Computed values

According to SevenNet-0 (machine-learned potential), the (001) surface of YGeBi in Cmcm (6.2 Å film) has a surface energy per unit area of 0.54 J m⁻².
According to r²SCAN+SOC, the (110) surface of RuH in Fm-3m (9.8 Å film) (remark: doubtful: it includes the strain energy of another functional's geometry) has a surface energy per unit area of 2.43 J m⁻².
At the HSE06+D3(BJ) level, a neutral hafnium vacancy defect (site 1 of 3) in Hf3S4Te2 in P3m1 (36-atom cell, from the pure elements) (remark: doubtful: it includes the strain energy of another functional's geometry) shows an E_form of 5.33 eV.
According to r2SCAN, Mg3YScCo2 in C2/m has a cell volume per atom of 20.3 Å3/atom.
According to PET-MAD-S 1.6 (machine-learned potential), the (001) surface of low-temperature orthorhombic NaCN in Pmmn (14.6 Å film) has a surface energy per unit area of 0.51 J m⁻².
At the HSE06 level, a neutral zinc vacancy defect in MgAg5Zn2 in I4/mcm (32-atom cell) shows a DOS within ~0.4 eV of EF of 0.242 states/eV per atom.
According to HISS, Cl substituting for Se in Rh3Bi2Se2 in C2/m (1 in 8) has a DOS within ~0.4 eV of EF of 0.327 states/eV per atom.
According to LDA, the (100) surface of MoCoNi2 in I4/mmm (7.0 Å film) has a DOS within ~0.2 eV of EF of 1.261 states/eV per atom.
According to r2SCAN, a neutral Sc vacancy (14-fold site) in Sc9Ga3O2 in P-3m1 (28-atom cell, from the pure elements) has an E_form of 1.02 eV.
At the r2SCAN level, tungsten replacing vanadium (site 2 of 2) in Ta3NbV2C6 in P3m1 (1 in 8) shows a unit cell dimension a of 3.108 Å, a lattice constant c of 15.08 Å, a ⟨d⟩ from the doped site to its 6 NNs of 2.164 Å and a change in cell volume per atom of 0.604 %.
At the HISS level, the (101) surface of Nb3B2 in P4/mbm (8.7 Å film) shows a theoretical band gap of 0.00 eV. Measurements on bulk Nb3B2 (P4/mbm) find a band gap of 0 eV (metallic, no gap).
At the PBEsol level, SrPd4Bi2 in P4_2/mnm shows a cell volume per atom of 20.8 Å3/atom.
At the HSE06 level, the (100) surface of Au3GeSb in P-1 (8.5 Å film) shows a vacuum work function of 4.50 eV.
At the rev-vdW-DF2 level, sulfur replacing selenium (site 5 of 7) in Y4ScSe7 in Cm (1 in 21) shows a DOS within ~0.4 eV of EF of 0.238 states/eV per atom.
According to HISS, the (001) surface of ordered Cs0.5Li0.5Cl in P4/nmm (9.4 Å film) has a theoretical band gap of 6.57 eV.
At the r2SCAN level, phosphorus replacing sulfur in BeCd3S4 in P-43m (1 in 16) shows a unit cell dimension a of 5.618 Å, an average distance from the impurity site to its closest neighbour of 2.166 Å and a change in cell volume per atom of 0.149 %.